Computed values

* germanium selenide, isolated sheet: vdW-DF-cx electron affinity χ 3.45 eV
* germanium carbide (space group No. 194), isolated sheet, 4 layers: HSE06@PBE electron affinity χ 4.06 eV
* Y3Sc2InN6, (010) film, about 7 Å thick ({110} on the underlying tetragonal axes), with La for the outermost Y: DFT (r2SCAN) electron affinity χ 1.44 eV
* chalcopyrite magnesium silicon nitride, (110) slab, 8.1 Å film: DFT-PBEsol electron affinity χ 2.82 eV
* beta-silicon nitride (space group No. 176), (0001) slab, 5.9 Å film: WC electron affinity χ 3.88 eV; vs experiment: Si3N4 (amorphous): electron affinity = 2.1 eV
* w-boron nitride, (10-10) slab, 19.9 Å film: HSE06@PBE electron affinity χ 1.99 eV; vs experiment: BN (cubic, F-43m): electron affinity = -0.3 eV
* HfSSe (space group No. 8), isolated sheet, 1 layer: HSE06@PBE electron affinity χ 4.67 eV
* α-Ga2O3 (space group R-3c), (0001) surface, 9.0 Å film: DFT-PBE electron affinity χ 4.12 eV; vs experiment: Ga2O3 (β): electron affinity = 4 eV (bulk)
* MgGeAs2 (space group Pna21), (010) surface, 4.2 Å film: HSE06@PBE electron affinity χ 3.85 eV
* chalcopyrite copper indium diselenide, (110) slab, 4.2 Å film: DFT-PBEsol electron affinity χ 4.14 eV; vs experiment: CuInSe2 (I-42d): electron affinity = 4.58 eV
* GeBiSbTe4 (space group R3m), sheet, 1 layer: r²SCAN+rVV10 (remark: doubtful) electron affinity χ 4.76 eV
* Pb3S2Se (space group P-3m1), (11-20) surface, 8.4 Å film: BLYP electron affinity χ 3.12 eV